the HfSi(210) surface reaction SiI3N(CH3)2* → SiI2N(CH3)2* + I* (Si-terminated slab, cell edges b < c < a) was studied in harmonic transition-state theory on optB88-vdW//rev-vdW-DF2 (remark: the same calculation in rev-vdW-DF2 missed its lab check on barriers; it probably has a faster way to split; further bonds break past the saddle), where its log10 of the backward rate constant in s⁻¹ (300 °C, per site at unit coverages) equals 1.4 and its log10 of the reaction probability per collision from the gas (300 °C) equals 0.0.